First-principles data

[DFT-r2SCAN] Ag16PbMg8Ge7Se32 (P-4), (201) surface: E_surf = 0.35 J m⁻²
[DFT-r2SCAN] RbScZr2O2N2(0001) surface (R3m, #160): E_surf = 0.23 J m⁻²
[DFT-r2SCAN] tricalcium phosphate (Ca3(PO4)2) (R-3m, #166), (01-15) face: E_surf = 0.85 J m⁻²
[DFT-r2SCAN] CaSc4O6(013) surface (Cmcm, #63): E_surf = 1.16 J m⁻²
[r2SCAN+rVV10] InGaAs2(120) surface (Pmn2_1, #31): E_surf = 0.65 J m⁻²
[DFT-r2SCAN] Rb2ZnH4 (Pnma), (102) surface: E_surf = 0.27 J m⁻²
[r2SCAN+U+rVV10] copper(II) hydrogen sulfate (Cu(HSO4)2) (P2_1/c, #14), (011) face: E_surf = 0.24 J m⁻²
[r2SCAN+rVV10] SrCaI4(111) surface (P2_12_12_1, #19): E_surf = 0.30 J m⁻²
[DFT-r2SCAN] Be3B13N15(11-23) surface (R3m, #160) (remark: may be polar): E_surf = 2.92 J m⁻²
[r2SCAN+rVV10] vulcanite CuTe (Pmmn), (001) surface: E_surf = 0.18 J m⁻²
[DFT-r2SCAN] Hf2CN (P63/mmc), (20-21) surface: E_surf = 2.33 J m⁻²
[r2SCAN+rVV10] Na2Si2Se5(110) surface (Cmcm, #63): E_surf = 0.20 J m⁻²
[DFT-r2SCAN] CsKPd (Pnma), (011) surface: E_surf = 0.21 J m⁻²
[DFT-r2SCAN] HfAl2Ge2 (P-3m1), (10-10) surface: E_surf = 0.85 J m⁻²
[DFT-r2SCAN] LiMgPt2 (Fm-3m), (211) surface: E_surf = 1.60 J m⁻²
[DFT-r2SCAN] Sc3ThZrCN4 (Cm), (31-2) surface: E_surf = 1.08 J m⁻²
[DFT-r2SCAN] SrSi7P10(01-1) surface (P1, #1): E_surf = 0.79 J m⁻²
[DFT-r2SCAN] Ti18Al5Ge7N9 (Cm), (001) surface: E_surf = 1.20 J m⁻²
[r2SCAN+rVV10] tantalum (Ta) (Im-3m, #229), (100) face: E_surf = 2.99 J m⁻² [measured: Ta (Im-3m): mean surface energy 2.5 J/m² (solid at melting point)]
[DFT-r2SCAN] CsLa3SnTe3(001) surface (P2_1/m, #11): E_surf = 0.33 J m⁻²
[r2SCAN+rVV10] CaPtO3 (Cmcm), (010) surface: E_surf = 1.90 J m⁻²
[DFT-r2SCAN] ScMo3 (P3m1), (11-20) surface: E_surf = 2.44 J m⁻²
[r2SCAN+rVV10] Au3NbTe4 (P-43m), (100) surface: E_surf = 0.46 J m⁻²
[r2SCAN+rVV10] orthorhombic lanthanum yttrium oxide(110) surface: E_surf = 1.52 J m⁻²